Task: estimate the PET-OMat-S+D3(BJ) (machine-learned potential) result for In4GaP4Sb (Imm2).
Answer: lowest optical phonon frequency at Γ (imaginary shown as negative) 40.51 1/cm

Q: What does LDA give for Ge incorporated on the Al sublattice (Ge$_{Al}$) (site 2 of 2) in Al$_2$Ga$_2$BAs$_5$ (R3m, #160) (1 in 8)?
A: The theoretical largest energy gap near the Fermi level is 0.272 eV and the theoretical energy gap between occupied and unoccupied states is 0.000 eV.

Q: What does PBEsol give for a neutral Au monovacancy (V$_{Au}$) in Au$_2$Ta$_3$ (I4/mmm, #139) (25-atom cell)?
A: The density of states within about 0.4 eV of the Fermi energy is 0.612 states/eV per atom.

Task: estimate the LDA result for a neutral Ca interstitial in Ca3La2 (R-3m) (35-atom cell, Ca-rich) (remark: doubtful: it includes the strain energy of another functional's geometry).
Answer: ΔE$_f$ 1.15 eV

Q: What does vdW-DF-cx give for PdYBa$_2$O$_6$ (Fm$\bar{3}$m, #225) (remark: doubtful: the average over energy may be far from the value at the Fermi level itself, and can even change the other way)?
A: The density of states within about 0.4 eV of the Fermi energy is 0.794 states/eV per atom.

Q: What does WC give for WC-type ruthenium monoboride?
A: The density of states within about 0.2 eV of the Fermi energy is 0.278 states/eV per atom and the average Fermi velocity is 6.572 10⁵ m/s.

Q: What does PBEsol give for Ga3PAs2 (C2)?
A: The volume per atom is 21.8 Å³/atom.

Task: estimate the vdW-DF2 result for Ag$_2$La$_5$Sb (I4/mcm, #140).
Answer: density of states within about 0.4 eV of the Fermi energy 1.410 states/eV per atom

Task: estimate the HSE06 result for the (11-20) surface of InGa2AlP4 (P3m1) (5.9 Å film).
Answer: avg. NN distance r$_{NN}$ 2.356 Å, geometric slab thickness excluding atomic radii 4.591 Å and shortest interatomic contact 2.298 Å

Q: What does WC give for a (110) slab of NaKRbSb (F$\bar{4}$3m, #216) (14.4 Å film)?
A: The theoretical minimum direct band gap is 0.382 eV.

Task: estimate the r2SCAN+D3(BJ) result for a sheet of SnPdSe$_4$ (P2/m, #10) (1 layer).
Answer: formation energy -0.28 eV/atom

Task: estimate the HSE06 result for Rh$_3$ZrGe$_2$ (P6$_3$/mmc, #194).
Answer: density of states within about 0.4 eV of the Fermi energy 0.232 states/eV per atom

Q: What does HSE06 give for a neutral Ta monovacancy (V$_{Ta}$) (14-fold site) in IrTa$_7$ (Pm$\bar{3}$, #200) (32-atom cell, Ta-rich) (remark: doubtful: it includes the strain energy of another functional's geometry)?
A: The ΔE$_f$ is 3.88 eV.

Q: What does LDA give for a (001) slab of ULiN$_2$ (I4$_1$/amd, #141) (8.3 Å film)?
A: The work function φ is 2.30 eV.

Q: What does LDA give for a (100) slab of rutile germania (8.9 Å film) (remark: doubtful: it includes the strain energy of another functional's geometry)?
A: The surface formation energy is 1.40 J/m2.

Q: What does HISS give for AgZnRh$_4$Sc$_2$B (I4mm, #107)?
A: The aggregate compressional wave velocity V$_P$ is 5.278 km/s, the shear sound speed (polycrystalline) is 2.557 km/s and the Debye temperature (elastic) is 351.6 K.

Q: What does PBEsol give for a (110) slab of Ti$_8$C$_3$N$_2$ (C2/m, #12) (15.4 Å film)?
A: The density of states within about 0.2 eV of the Fermi energy is 0.724 states/eV per atom.

Task: estimate the revTPSS result for a neutral As monovacancy (V$_{As}$) (site 2 of 5) in Al$_6$As$_5$Sb (P3m1, #156) (48-atom cell) (remark: doubtful: the moment doesn't fit the electron count, so bands are partly filled on this k-mesh).
Answer: net magnetic moment of the simulation cell (spin only) 0.772 Bohr magnetons and largest on-site spin moment 0.041 Bohr magnetons

Task: estimate the PBEsol result for Fe$_4$As$_4$Te$_3$Se (P1, #1).
Answer: ΔE$_{mix}$ vs. P21/c FeAsTe and P21/c FeAsSe 16.04 meV atom⁻¹

Q: What does TPSS give for AlBNP (P3m1, #156)?
A: The theoretical band gap is 1.24 eV.

Q: What does MGGAC give for the (10-10) surface of LaPdCd (P-62m) (13.2 Å film)?
A: The work function φ is 2.96 eV.

Task: estimate the AM05 result for RhCoZnAl (F-43m).
Answer: density of states within about 0.4 eV of the Fermi energy 0.666 states/eV per atom

Q: What does LDA give for the (10-10) surface of WPt5 (R32) (4.2 Å film) (remark: doubtful: it includes the strain energy of another functional's geometry)?
A: The surface formation energy is 2.87 J/m2.

Q: What does r2SCAN+SOC give for a (010) slab of SnKH (P2$_1$/m, #11) (6.9 Å film)?
A: The IP is 2.88 eV.

Task: estimate the r²SCAN result for a (010) slab of SnRhY$_2$ (P2$_1$/m, #11) (5.8 Å film).
Answer: theoretical band gap 0.00 eV

Q: What does r²SCAN give for a (001) film of Ga$_2$V$_2$Nb (about 10 Å thick ({110} on the underlying tetragonal axes), with Ta for the outermost V)?
A: The work function φ is 3.64 eV.

Task: estimate the HSE06 result for Al$_3$TiTa$_{11}$C$_9$ (Cm, #8) (middle pair).
Answer: density of states within about 0.4 eV of the Fermi energy 0.237 states/eV per atom

Task: estimate the r²SCAN result for the (100) surface of Sr2IrO3 (Immm) (5.5 Å film).
Answer: avg. NN distance r$_{NN}$ 2.121 Å, geometric slab thickness excluding atomic radii 3.712 Å and shortest interatomic contact 1.914 Å

Task: estimate the HSE06 result for a (10$\bar{1}$0) slab of Cu$_2$Ti (P6$_3$/mmc, #194) (8.3 Å film).
Answer: work function φ 3.66 eV

Task: estimate the r²SCAN result for a (100) slab of Nb$_5$Ta$_4$ (I4/mmm, #139) (4.9 Å film) (remark: doubtful).
Answer: density of states within about 0.2 eV of the Fermi energy 0.634 states/eV per atom

Task: estimate the PBEsol result for a neutral Pt vacancy in CaLa2Pt2 (P4/mbm) (30-atom cell).
Answer: density of states within about 0.4 eV of the Fermi energy 0.861 states/eV per atom

Task: estimate the PBEsol+DMFT result for a (010) slab of NbW$_2$TiO$_8$ (Imm2, #44) (3.4 Å film).
Answer: largest screened d-shell local moment in the paramagnetic phase 0.461 Bohr magnetons, largest instantaneous d-shell moment m$_{inst}$ 1.414 Bohr magnetons and quasiparticle mass renormalisation 1.244